transition-state theory on r²SCAN+rVV10 gives the reaction O-H* + AlMe2(OiPr) → O-AlMe(OiPr)* + CH4 (first ligand exchange) on Cl-treated α-Al2O3(0001) with 5.1 terminal Cl and 5.1 μ-OH per nm² (1.37 nm² cell) (remark: this method missed its lab check on barriers) a log10 of the rate constant of crossing the barrier in s⁻¹ (from the adsorbed state, 100 °C) of -3.4, a log10 of the rate constant of crossing the barrier in s⁻¹ (from the adsorbed state, 200 °C) of -0.2, a log10 of the rate constant of crossing the barrier in s⁻¹ (from the adsorbed state, 300 °C) of 1.8 and a log10 of the rate constant of crossing the barrier in s⁻¹ (from the adsorbed state, 400 °C) of 3.3.
dielectric-dependent r²SCAN hybrid on r²SCAN geometries gives Ti_In substitutional defect at a 90° Shockley partial with P core in indium(III) phosphide (space group F-43m) (Burgers vector 1/6⟨112⟩, line along ⟨110⟩, glide plane (111), core structure: glide set, with the double-period reconstruction, one defect per 16.7 Å of line) (remark: the same calculation in r2SCAN missed its lab check in Si) a binding energy to the dislocation (positive if they attract, charge 0) of 0.20 eV.
r²SCAN+rVV10 predicts that a single Ru adatom at a square-microfaceted A step of Ru(0001) whose edge has Co in every third site (remark: this method missed its lab check on metal adatoms; the program warned about an electronic state; functionals disagree on its spin; the added element's arrangement is assumed) has an adsorption energy at the step's foot, from the free atom (negative if bound) of -6.331 eV.
DD-PBE0 on HSE06 geometries gives the (S_{O}–Ag_{Zn}) defect complex in zinc(II) oxide (charge 0, spin 1/2, about C3v symmetry) a net spin on all the Ag atoms of 0.35 electrons, a net spin on all the O atoms of 0.30 electrons, a net spin on all the S atoms of 0.32 electrons and a net spin on all the Zn atoms of 0.03 electrons.
RPBE//rev-vdW-DF2 gives the reaction Ir(cod)(Cp)* → Ir(cyclo[CCH2CH2CHCHCH2CH2CH])(Cp)* + H* on Ir(111) precovered with 5.6 CO per nm² (1.61 nm² cell, cod: 1,5-cyclooctadiene) (remark: the reactant is unbound in this method, so this means little) an activation barrier from the adsorbed reactant of 1.55 eV.
PBEsol at r²SCAN's lattice predicts that the (H_{i}–P_{Te}) defect complex in cadmium(II) telluride (charge 0, C3v symmetry, local vibrational mode: the highest of 4, mainly a stretch of P-H) (remark: the structure may be metastable in r2SCAN) has a harmonic wavenumber (64-site cell, one k-point) of 2189 cm-1.
HSE06 + one-dimensional multiphonon theory gives the (F_{i}–Vac_{Ga}) defect complex in gallium(III) nitride (net spin 1 μB at charge -1 and 0 μB at charge -2) (remark: the carrier changes its orbital on the way; such values missed their lab check badly, and real capture can be far faster) a direct multiphonon capture cross-section at 300 K (electron capture at charge -1) of 6.8e-19 cm², a direct multiphonon capture cross-section at 150 K (electron capture at charge -1) of 9.7e-20 cm², a direct multiphonon capture cross-section at 450 K (electron capture at charge -1) of 2.2e-18 cm², a direct multiphonon capture coefficient at 300 K (electron capture at charge -1) of 1.8e-11 cm³/s and an activation energy of the capture cross-section near 300 K (electron capture at charge -1) of 0.08 eV.
HSE06 hybrid DFT predicts that Li on Zn's site next to interstitial F in InGaZnO4 (space group P2/m) (Ga and Zn ordered in rows, charge -1, spin 1/2, about C1 symmetry, nucleus: Zn with 5 O at 1.97 to 2.12 Å, 2.12 Å from the atom with the most spin) has a quadrupole coupling eQVzz/h of ⁶⁷Zn of 11.3 MHz, a field-gradient asymmetry η of 0.60, a net spin on the atom (in its Voronoi cell) of -0.001 electrons, a net s spin on the atom (in its PAW sphere) of -0.005 electrons, a net p spin on the atom (in its PAW sphere) of -0.005 electrons and a net d spin on the atom (in its PAW sphere) of 0.009 electrons.
r2SCAN meta-GGA predicts that Ga at the Σ11 (113)[1-10] symmetric tilt grain boundary in fcc Al (one solute atom per 0.93 nm²) (remark: not checked against measurements) has a free-surface segregation energy from a substitutional site in bulk Al (negative if bound) (solute at its most stable site on either fracture surface) of -0.46 eV.
ωB97X-D3(BJ) predicts that gaseous TiCl3(Me-amd) (name: trichloro(N,N'-dimethylacetamidinato)titanium) has a shortest Ti-Cl distance (center to ligand) of 2.177 Å, a longest Ti-Cl distance (center to ligand) of 2.231 Å, a shortest Ti-N distance (center to ligand) of 2.020 Å, a longest Ti-N distance (center to ligand) of 2.056 Å, a smallest Cl-Ti-Cl angle of 98 degrees and a largest Cl-Ti-Cl angle of 111 degrees.
harmonic transition-state theory on optB88-vdW//rev-vdW-DF2 gives the decomposition of surface-bound Ni(CH2CHCH2)(CH2CHCH) to surface-bound Ni(CH2CHCH2) and CH2CHCH on aluminum-terminated Ni2Al3(10-11) (remark: the same calculation in rev-vdW-DF2 missed its lab check on barriers; the saddle has no imaginary mode on a rigid slab; the barrier may be far too high, as the path may not begin at the reactant's lowest pose) a log10 of the forward rate constant in s⁻¹ (200 °C) of 9.3, a log10 of the forward rate constant in s⁻¹ (300 °C) of 10.1, a log10 of the forward rate constant in s⁻¹ (400 °C) of 10.6 and a log10 of the backward rate constant in s⁻¹ (300 °C, per site at unit coverages) of 8.7.
r2SCAN meta-GGA gives an In atom (bonded to 5 O and 1 H; to 6 O without the defect; 1.96 Å from the defect) at an O vacancy holding one H (charge -1; as H on metal; the missing O was bonded to 3 In; nearest metals In at 1.9 Å, In at 2.0 Å, In at 3.4 Å, In at 3.5 Å and Zn at 3.5 Å) in amorphous In-Zn oxide (In:Zn = 5:1) (remark: such values missed their lab check, which had only other elements; a learned potential made the glass; it may ionize in a larger cell; metals trap two of the electrons, and in HSE06 such forms are almost never as stable as charge +1) a quadrupole coupling C_Q of ¹¹⁵In of -108 MHz and a field-gradient asymmetry η of 0.35.
r²SCAN+rVV10 gives MoO2Cl2 on a bare zinc-blende-phase ZnS(110) slab (coverage 0.82 per nm², intact) a net Bader charge on the adsorbate of -0.22 e and a vacuum level shift on adsorption of 0.07 eV.
harmonic transition-state theory on r²SCAN+rVV10//rev-vdW-DF2 predicts that the elementary step CCHCH2CHCCH2CH2CO* + * → CCHCH2CHCCHCH2CO* + H* on Pt(111) (remark: the same calculation in rev-vdW-DF2 missed its lab check on barriers) has a log10 of the forward rate constant in s⁻¹ (200 °C) of 4.4, a log10 of the forward rate constant in s⁻¹ (300 °C) of 6.0, a log10 of the forward rate constant in s⁻¹ (400 °C) of 7.1 and a log10 of the backward rate constant in s⁻¹ (300 °C, per site at unit coverages) of 3.4.
HISS gives a Ga dangling bond (backed by two As and one O) with Si in place of the Ga near the interface of Al2O3 on Ga-terminated GaAs(001) (0.5 Å into the GaAs from interface 2, the lower cation-terminated (001) face of GaAs against Al2O3) (remark: one site in one model; the same calculation in HSE06 missed its lab check) a transition level above valence band of GaAs (+1/0) of 0.51 eV.
r²SCAN on r²SCAN+rVV10 geometries predicts that one He atom in amorphous Y2O3 (at one cell's bottleneck, in a ring of 3 Y and 3 O atoms, centred 1.68 Å from the nearest atom of the undisturbed glass, closest contact He to O 2.08 Å) (remark: not checked against measurements; a learned potential made the glass; bonds of the glass change) has a barrier to permeation (highest point of the easiest path through the glass, relative to the free gas) of 1.48 eV and a barrier to diffusion (highest point of the easiest path through the glass, relative to the lowest site) of 1.27 eV.